Calculated properties

CHGNet 0.3.0 (machine-learned potential) predicts that a (101)-oriented surface of CaCoF4 (I4_1/a) (9.4 Å film) has a γ_surf of 0.36 J m-2. rVV10 gives Hf2SSe3 (P2_1/m) a directionally averaged hole effective mass (harmonic mean) of 0.356 m_e, a modulus of rigidity (Hill average) of 23.15 GPa, a modulus of elasticity (Hill average) of 57.20 GPa and a ν_VRH of 0.235. DFT (r2SCAN) predicts that SrRhGeSi2 (I4mm) has a DOS within ~0.4 eV of EF of 0.363 states/eV per atom. EAM (force field) predicts that Fe2CoPd3 (P4/mmm) (remark: without LO-TO splitting) has a top zone-centre optical mode of 250 1/cm. DFT (r2SCAN) gives a zinc substitutional on gallium (Zn(Ga)) (site 3 of 4) in Ga2AsSb (Pmn2_1) (1 in 16) an energy of substitution of 0.53 eV. hybrid DFT (HSE06) gives a (110)-oriented surface of Ba3Pd2Ge4 (C2/m) (7.9 Å film) a calculated band gap Eg of 0.00 eV. DFT (r2SCAN) predicts that LaNiRuGe2 (I-4m2) has a DOS within ~0.4 eV of EF of 0.594 states/eV per atom. DFT-PBEsol predicts that a (10-10)-oriented surface of Ca2Pd6As3 (P-62m) (18.9 Å film) has a γ_surf of 0.95 J m-2. DFT (r2SCAN) predicts that an indium substitutional on germanium (In(Ge)) in Cu2ZnGeS2Te2 (Fmm2) (1 in 4) has a DOS within ~0.4 eV of EF of 0.179 states/eV per atom. hybrid DFT (HSE06) predicts that the (110) surface of GaAlNP (Pmc21) (9.1 Å film) has a nearest-neighbor distance averaged over all atoms of 1.971 Å, a slab thickness between the outermost nuclei of 7.904 Å and a minimum nearest-neighbour distance of 1.765 Å. HSE12s gives WMo5Ir4Pt2 (Pmm2) a DOS within ~0.4 eV of EF of 0.517 states/eV per atom. rSCAN predicts that a neutral Sb-on-In antisite (site 5 of 6) in In6P4AsSb (P3m1) (36-atom cell) (remark: doubtful) has a total spin magnetic moment of the cell of 0.000 μB.